Compound & Space group & System & Theory & Result \\
\hline
In3GaO6 & Ia-3 & interstitial In, in the growth that favours it most & r²SCAN with HSE06 band edges & ΔE$_{f}$(q = +2) with the Fermi energy at the VBM -1.50 eV \\
Ba5V5O14 & C2/m & - & HSE06 hybrid DFT & calculated minimum direct energy gap 1.04 eV \\
Ir$_{2}$LaSi & I4$_{1}$/amd & - & r2SCAN meta-GGA & asymmetry parameter η of the La EFG tensor 0.28 \\
AgCu2MnS4 & I-42m & - & r2SCAN meta-GGA & root-mean-square displacement of silver along the c axis at 298 K 0.161 Å; root mean square atomic displacement (Ag, ⊥ c, 298 K) 0.168 Å; root-mean-square displacement of copper along the c axis at 298 K 0.162 Å; root mean square atomic displacement (Cu, ⊥ c, 298 K) 0.129 Å; root-mean-square displacement of manganese along the c axis at 298 K 0.109 Å; root mean square atomic displacement (Mn, ⊥ c, 298 K) 0.120 Å \\